Relaxed structures from a DFT study of these cases:
- the reaction Ga(tfac)2* + F* + Htfac(g) → Ga(tfac)3* + HF(g) (tfac = trifluoroacetylacetonate) at a top Ga atom (originally bonded to 3 F and 2 O) on fluorinated β-Ga2O3(010), with 11.6 F per nm²
- the reaction Ga(tfac)3* → Ga vacancy + Ga(tfac)3(g) (tfac = trifluoroacetylacetonate) at a top Ga atom (originally bonded to 3 F and 2 O) on fluorinated β-Ga2O3(010), with 11.6 F per nm²
- the reaction Ga* + 3 F* → Ga vacancy + GaF3(g) at a top Ga atom (originally bonded to 3 F and 2 O) on fluorinated β-Ga2O3(010), with 11.6 F per nm²
- the reaction Ga* + 3 F* + 3 Htfac(g) → Ga vacancy + Ga(tfac)3(g) + 3 HF(g) (tfac = trifluoroacetylacetonate) at a top Ga atom (originally bonded to 3 F and 2 O) on fluorinated β-Ga2O3(010), with 11.6 F per nm²
- the vacancy left by removing a top Ga atom (originally bonded to 3 F and 2 O) and 3 F on fluorinated β-Ga2O3(010), with 11.6 F per nm²
- a top Ga atom (originally bonded to 3 F and 2 O) carrying 2 tfac (the surface has 2 F fewer; tfac = trifluoroacetylacetonate) on fluorinated β-Ga2O3(010), with 11.6 F per nm²
- a top Ga atom (originally bonded to 3 F and 2 O) carrying 3 tfac (the surface has 3 F fewer; tfac = trifluoroacetylacetonate) on fluorinated β-Ga2O3(010), with 11.6 F per nm²

They can include metastable forms and reference structures, such as a clean host or a free molecule. Learned potentials proposed many of the starting structures, and made any amorphous part.

A slab (C15F38Ga48H12O62), relaxed in r2SCAN+rVV10 with the first 48 atoms held:
175
Lattice="11.595 0 0 -2.9132 11.8541 0 0 0 30" pbc="T T F"
F 0.421 1.846 6.002
F 6.207 1.847 6.006
F 2.45 10.017 6.001
F 8.243 10.016 6
F 1.438 5.93 6.186
F 7.235 5.929 6.186
F 4.337 5.929 6.371
F 10.134 5.93 6.371
Ga 0.072 5.023 7.224
Ga 5.868 5.022 7.224
Ga 2.802 6.839 7.224
Ga 8.6 6.838 7.224
F 1.545 0.019 7.572
F 7.342 0.02 7.572
Ga 1.18 1.976 7.566
Ga 6.975 1.976 7.567
O 1.456 3.825 7.609
F 4.438 3.794 7.647
O 7.253 3.825 7.608
F 10.237 3.793 7.646
O 1.418 8.035 7.608
O 7.216 8.034 7.609
F -1.565 8.067 7.646
F 4.232 8.066 7.645
Ga 1.692 9.885 7.566
Ga 7.489 9.884 7.566
F 1.327 11.842 7.574
F 7.126 11.844 7.573
O 0.003 5.939 8.832
O 2.871 5.923 8.832
O 5.801 5.938 8.832
O 8.669 5.922 8.832
O 2.711 2.022 8.922
O 8.508 2.022 8.923
Ga 2.882 4.02 8.894
Ga 8.68 4.019 8.893
Ga -0.009 7.841 8.893
Ga 5.79 7.84 8.894
O 0.161 9.838 8.921
O 5.959 9.839 8.92
Ga 4.268 1.071 9.055
Ga 10.066 1.071 9.054
O 0.104 1.823 9.086
O 5.9 1.823 9.087
O 2.77 10.037 9.085
O 8.567 10.038 9.085
Ga -1.396 10.79 9.053
Ga 4.402 10.79 9.053
Ga -0.034 4.847 10.323
Ga 5.733 4.847 10.328
Ga 8.716 7.005 10.328
O 4.131 3.98 10.416
O 9.939 3.982 10.386
Ga 2.902 6.977 10.356
O -1.29 7.908 10.381
O 4.507 7.883 10.368
O 1.532 3.851 10.453
O 7.323 3.865 10.48
O 1.338 7.994 10.459
O 7.138 8.019 10.491
Ga 1.515 10 10.534
Ga 7.353 9.999 10.542
O 10.046 0.046 10.578
O 4.276 0.055 10.583
Ga 1.355 1.86 10.559
Ga 7.129 1.879 10.555
O -1.399 11.79 10.591
O 4.426 11.824 10.56
Ga 8.771 4.09 11.907
O 0.016 5.889 11.857
O 5.856 5.884 11.872
O 2.872 5.982 11.922
O 8.636 6.024 11.9
Ga -0.089 7.796 11.897
Ga 5.656 7.782 11.873
O 2.791 2.056 11.978
O 8.566 2.088 11.987
Ga 2.949 4.057 11.995
O 0.106 9.774 11.954
O 5.869 9.79 11.964
O 2.764 9.863 12.005
Ga 10.143 1.102 12.089
O 0.147 1.948 12.051
O 5.961 1.911 12.071
O 8.5 9.952 12.114
Ga 4.303 10.822 12.084
Ga 4.342 1.043 12.164
Ga -1.451 10.797 12.168
O 1.569 3.861 13.387
O 4.271 3.964 13.449
O 10.002 4.066 13.402
Ga 0.06 4.827 13.367
Ga 5.818 4.887 13.405
Ga 8.701 7.068 13.405
O 4.525 7.79 13.411
O -1.313 7.936 13.436
Ga 7.119 10.037 13.436
Ga 7.182 1.89 13.548
Ga 1.412 1.964 13.536
O 7.39 3.941 13.508
Ga 2.893 6.938 13.503
O 1.327 7.939 13.472
Ga 1.576 9.915 13.482
O 10.134 0.067 13.63
O 7.169 8.053 13.594
O 1.396 11.794 13.619
O 4.368 11.822 13.621
O 1.451 0.011 13.652
F 5.702 2.098 14.79
F 0.05 5.98 14.765
F 6.017 5.99 14.848
F 3.056 9.674 14.815
O 2.773 1.799 14.9
F -0.059 2.125 14.909
O 8.526 2.123 14.88
Ga 8.831 4.003 14.861
F 8.656 5.983 14.881
Ga 5.666 7.92 14.895
Ga -0.076 8.019 14.864
O 5.976 9.826 14.919
O 0.306 9.866 14.877
Ga -0.054 11.737 14.911
F 2.888 6.047 15.009
Ga 4.043 3.047 15.09
Ga 10.003 1.116 15.156
Ga 4.467 10.82 15.184
H -2.261 10.234 15.341
F 4.586 4.147 16.31
C -2.364 9.998 16.404
F 9.426 4.103 16.505
F -0.518 7.679 16.519
F 5.103 7.842 16.538
H 9.124 8.926 16.559
F 10.084 0.316 16.693
H 6.655 2.215 16.713
H 1.525 5.11 16.656
F 4.098 11.64 16.653
H 8.329 10.501 16.77
O -0.655 11.666 16.776
C -1.224 10.537 17.193
H -0.167 5.196 17.259
O 1.947 2.788 17.415
C 0.848 4.869 17.473
O 4.392 1.697 17.65
C 6.645 2.465 17.764
C 0.909 3.425 17.808
H 6.992 3.486 17.93
H 7.342 1.797 18.275
C -0.837 9.894 18.345
Ga 2.641 1.261 18.357
C 5.295 2.282 18.356
H 1.19 5.422 18.357
H -1.26 8.923 18.545
C -0.131 2.834 18.553
H 10.587 3.427 18.759
O 0.881 0.704 18.92
C -0.076 1.542 19.026
C 0.11 10.407 19.232
O 0.573 11.572 19.246
F 7.149 11.586 19.481
F 9.241 1.723 19.73
C 5.113 2.767 19.666
C 10.355 0.982 19.848
O 2.815 2.244 20
H 5.966 3.233 20.134
F 0.408 8.21 20.111
C 3.927 2.745 20.363
C 0.634 9.506 20.363
F 1.942 9.681 20.532
F 10.694 0.962 21.146
F 0.009 9.824 21.504
C 3.842 3.401 21.745
F 2.923 4.377 21.725
F 5.005 3.937 22.135
F 3.471 2.501 22.661

A slab (C15F38Ga48H12O62), relaxed in r2SCAN+rVV10 with the first 48 atoms held:
175
Lattice="11.595 0 0 -2.9132 11.8541 0 0 0 30" pbc="T T F"
F 0.421 1.846 6.002
F 6.207 1.847 6.006
F 2.45 10.017 6.001
F 8.243 10.016 6
F 1.438 5.93 6.186
F 7.235 5.929 6.186
F 4.337 5.929 6.371
F 10.134 5.93 6.371
Ga 0.072 5.023 7.224
Ga 5.868 5.022 7.224
Ga 2.802 6.839 7.224
Ga 8.6 6.838 7.224
F 1.545 0.019 7.572
F 7.342 0.02 7.572
Ga 1.18 1.976 7.566
Ga 6.975 1.976 7.567
O 1.456 3.825 7.609
F 4.438 3.794 7.647
O 7.253 3.825 7.608
F 10.237 3.793 7.646
O 1.418 8.035 7.608
O 7.216 8.034 7.609
F -1.565 8.067 7.646
F 4.232 8.066 7.645
Ga 1.692 9.885 7.566
Ga 7.489 9.884 7.566
F 1.327 11.842 7.574
F 7.126 11.844 7.573
O 0.003 5.939 8.832
O 2.871 5.923 8.832
O 5.801 5.938 8.832
O 8.669 5.922 8.832
O 2.711 2.022 8.922
O 8.508 2.022 8.923
Ga 2.882 4.02 8.894
Ga 8.68 4.019 8.893
Ga -0.009 7.841 8.893
Ga 5.79 7.84 8.894
O 0.161 9.838 8.921
O 5.959 9.839 8.92
Ga 4.268 1.071 9.055
Ga 10.066 1.071 9.054
O 0.104 1.823 9.086
O 5.9 1.823 9.087
O 2.77 10.037 9.085
O 8.567 10.038 9.085
Ga -1.396 10.79 9.053
Ga 4.402 10.79 9.053
Ga 5.735 4.841 10.318
Ga -0.035 4.852 10.332
Ga 8.717 7.013 10.312
O 4.127 3.983 10.414
O 9.947 3.972 10.384
Ga 2.916 6.983 10.353
O -1.283 7.907 10.368
O 4.516 7.888 10.376
O 1.529 3.853 10.451
O 7.323 3.852 10.485
O 1.35 8.004 10.463
O 7.143 8.016 10.479
Ga 1.529 10.009 10.544
O 10.049 0.037 10.569
O 4.275 0.064 10.586
Ga 1.346 1.861 10.555
Ga 7.125 1.874 10.565
Ga 7.35 9.989 10.568
O -1.401 11.794 10.585
O 4.424 11.822 10.572
Ga 8.793 4.075 11.905
O 0.022 5.891 11.87
O 5.846 5.885 11.853
O 2.836 5.988 11.915
O 8.628 5.994 11.863
Ga -0.075 7.8 11.873
Ga 5.669 7.8 11.896
O 0.118 1.968 12.037
O 2.779 2.079 11.978
O 8.571 2.085 12.014
Ga 2.92 4.074 11.975
O 0.115 9.786 11.961
O 5.9 9.789 11.997
O 2.774 9.887 12.026
Ga 10.139 1.069 12.084
O 5.962 1.926 12.093
O 8.513 9.91 12.123
Ga -1.46 10.786 12.149
Ga 4.347 10.812 12.103
Ga 4.336 1.063 12.154
Ga 8.66 7.059 13.345
O -1.337 7.889 13.333
O 1.54 3.89 13.401
O 4.273 3.976 13.414
O 10.007 4.109 13.431
Ga 0.054 4.903 13.428
Ga 5.833 4.883 13.364
O 4.453 7.764 13.397
Ga 1.373 1.987 13.512
O 7.401 3.937 13.525
Ga 2.819 6.938 13.502
O 1.269 7.965 13.508
O 7.07 7.951 13.504
Ga 1.58 9.942 13.493
O 1.428 0.044 13.59
O 10.114 0.027 13.608
Ga 7.186 1.897 13.575
Ga 7.25 9.97 13.569
O 1.389 11.833 13.62
O 4.35 11.835 13.647
Ga -0.248 8.137 14.833
O 2.72 1.831 14.899
F -0.087 2.117 14.922
O 8.545 2.126 14.931
F 5.719 2.184 14.862
Ga 8.834 4.008 14.873
F 5.932 5.919 14.871
F 8.613 6.027 14.868
F -0.032 6.051 14.871
Ga 5.582 7.863 14.866
F 3.023 9.686 14.852
O 5.908 9.74 14.882
O 0.318 9.933 14.905
Ga -0.109 11.77 14.855
Ga 4.01 3.068 15.006
F 2.829 5.982 14.973
Ga 10.006 1.062 15.13
O 8.776 9.425 15.101
Ga 4.469 10.799 15.176
C 8.927 8.937 16.23
F 4.243 4.003 16.448
H 1.402 4.052 16.442
F -1.144 11.72 16.436
F 9.396 4.23 16.525
F 5.094 7.761 16.541
C -1.375 8.192 16.536
F 7.187 11.829 16.487
F 4.212 11.547 16.711
H -1.569 7.136 16.766
F 1.351 7.492 16.841
H 7.021 9.518 17
H 6.253 1.587 17.146
C 7.917 8.989 17.3
C 1.04 4.095 17.474
H 0.092 4.626 17.492
H 7.68 7.968 17.621
C -0.521 8.796 17.551
O 4.016 0.45 17.786
H 5.295 2.882 17.862
C 0.741 7.981 17.947
C 0.913 2.705 17.986
H 1.809 4.631 18.032
C 5.83 1.949 18.077
O 2.005 2.057 18.123
O -0.656 9.876 18.098
H 10.384 2.815 18.233
H 8.365 9.489 18.166
Ga 2.171 0.154 18.3
C -0.347 2.171 18.304
C 4.821 1.014 18.615
F 1.607 8.723 18.608
C 11.071 0.867 18.729
F 8.712 1.194 18.741
F 0.379 6.941 18.71
H 6.613 2.156 18.799
O -2.582 11.78 18.791
F 6.513 11.038 19.115
C 9.698 0.475 19.288
C 4.747 0.838 20.013
O -0.3 11.647 20.119
C 3.694 0.222 20.645
F 9.69 0.719 20.614
H 5.547 1.24 20.616
C 3.722 0.015 22.161
F 0.687 10.565 22.445
F 4.855 0.456 22.719
F 2.699 0.661 22.736
